First-principles data

β-potassium borohydride was studied in GW (G₀W₀@r²SCAN), where its calculated minimum direct band gap equals 9.76 eV, its spectral weight of the quasiparticle peak at the VBM equals 0.82 and its quasiparticle weight at the conduction band minimum equals 0.87.
cubic tellurium (Pm-3m, no. 221) was studied in r²SCAN+rVV10, where its Fermi-level DOS projected onto Te 5s orbitals (per eV per Te atom) equals 0.029 and its Fermi-level DOS projected onto Te 5p orbitals (per eV per Te atom) equals 0.50.
monoclinic Dy4N2Te3 (P21/c, no. 14) was studied in r²SCAN+rVV10, where its valence-band separation Ev1 − Ev2 equals 0.17 eV.
orthorhombic YNiPd (Imma, no. 74) was studied in DFT-r2SCAN, where its E_form equals -0.58 eV/atom.
AlB12H12 (P-1) was studied in r²SCAN+rVV10, where its average atomic basin volume of aluminum from Bader analysis equals 12.2 Å³, its average atomic basin volume of boron from Bader analysis equals 6.6 Å³ and its average atomic basin volume of hydrogen from Bader analysis equals 10.3 Å³.
Within DFT-r2SCAN, monoclinic rhodium trifluoride (C2/c, no. 15) is found to have a nearest-neighbour bond length d(Rh–F) of 1.97 Å.
Gd6PuO12 (R-3) was studied in DFT-HSE06, where its calculated Eg equals 2.75 eV.
Within r²SCAN+U, CaCrF4 (I4/mcm) is found to have an average spin moment per Cr atom including induced moments of 4 Bohr magnetons.